Simulation summary

1. SiH2I2 adsorbed on Si(111) with monolayer CH3 termination of the top Si atoms, 0.87 intact molecules per nm²: r²SCAN+rVV10 minimum nonbonded I(ads)···H(surf) distance 3.32 Å, largest Δr(I–Si) upon adsorption 0.003 Å, largest Δr(Si–H) upon adsorption 0.001 Å
2. SiH2I2 adsorbed on TiN(111) terminated by a NH monolayer that continues the N sublattice, 1.08 intact molecules per nm²: r²SCAN+rVV10 (remark: an idealized termination; at best metastable, as a reacted form is lower in r2SCAN+rVV10) minimum nonbonded I(ads)···H(surf) distance 2.97 Å, largest Δr(I–Si) upon adsorption 0.014 Å, largest Δr(Si–H) upon adsorption 0.004 Å
3. SiH2I2 adsorbate on Si–CH3-functionalized α-cristobalite SiO2(101) (Si–CH3: 4.9 nm⁻²), 0.61 intact molecules per nm²: r²SCAN+rVV10 minimum nonbonded I(ads)···H(surf) distance 3.06 Å, largest Δr(I–Si) upon adsorption 0.008 Å, largest Δr(Si–H) upon adsorption 0.001 Å
4. SiH2I2 on OH-terminated 4H-SiC(0001), all top-layer Si dangling bonds capped by OH, 1.02 intact molecules per nm²: r²SCAN+rVV10 (remark: an idealized termination) minimum nonbonded I(ads)···H(surf) distance 3.08 Å, largest Δr(I–Si) upon adsorption 0.003 Å, largest Δr(Si–H) upon adsorption 0.001 Å